First-principles data

PBE0-D3(BJ)/SMD//B3LYP-D4 with 12 explicit outer waters run on substitution step from [WO2F2(H2O)2] + HF to [WOF3(OH)(H2O)] + H2O in water (remark: not checked against measurements, and ωB97M-V/SMD's mean absolute error on binding constants is 1.8 log units) finished: logarithm of the equilibrium constant (log_10 K) at 25 °C = -0.4
PBEsol (partly with r²SCAN force constants) + T-matrix and Boltzmann transport run on 3C-SiC, Cd_Si, charge state +1, 3 unpaired electrons, free-carrier scattering neglected, defect concentration 1 × 10²⁰ cm⁻³ (remark: the same calculation in r2SCAN missed its lab check on dopants that give free carriers; the defect's scattering is probably a little low; leaves out scattering by the defect's spin or reorientation; may not be converged in the phonon mesh; from a small supercell, whose images affect the defect strongly; sensitive to a small gap between the defect's levels) finished: κ_L (300 K, boundary MFP 20 nm) = 28.8 W/(m·K), κ_L (300 K, boundary MFP 100 nm) = 61.4 W/(m·K), κ_L (300 K, boundary MFP 1000 nm) = 95.8 W/(m·K)